Calculated properties

| Formula | Case | Method | Result |
|---|---|---|---|
| fifth transition state in the aqueous cleavage of the Si-N bond of Si(NH2)F2-NHSiH3 (a cluster model of silicon nitride) by F⁻ | 3 further explicit waters, etchant at 1 mol/L, associative path; at this point: H transfer | ωB97M-V/SMD//B3LYP-D4 | Si-N Wiberg bond order (bond to the leaving group) 0.50; q_IAO(central Si) 1.90 e; IAO charge on the leaving N -1.03 e |
| the second intermediate in the aqueous cleavage of the Si-N bond of Si(NH2)(OH)2-NH2 (a cluster model of silicon nitride) by HF2⁻ | 3 further explicit waters, etchant at 1 mol/L, associative path; at this point: adduct | ωB97M-V/SMD//B3LYP-D4 | Si-N Wiberg bond order (bond to the leaving group) 0.40; q_IAO(central Si) 1.86 e; IAO charge on the leaving N -0.77 e; Wiberg bond order of the new Si–F bond 0.48 |
| fifth intermediate in the aqueous cleavage of the Si-N bond of Si(NH2)3-NHSiH3 (a cluster model of silicon nitride) by HF with H3PO4 | 3 further explicit waters, etchant at 1 mol/L, its parts already together, associative path; at this point: adduct | ωB97M-V/SMD//B3LYP-D4 | Si-N Wiberg bond order (bond to the leaving group) 0.48; q_IAO(central Si) 1.78 e; IAO charge on the leaving N -0.94 e |
| intermediate in the aqueous cleavage of the Si-N bond of Si(CH3)(OH)2-NHSiH3 (a cluster model of SiCN) by water (helped by H3PO4) | 3 further explicit waters, etchant at 1 mol/L, associative path; at this point: adduct | ωB97M-V/SMD//B3LYP-D4 | Si-N Wiberg bond order (bond to the leaving group) 0.40; q_IAO(central Si) 1.75 e; IAO charge on the leaving N -0.93 e |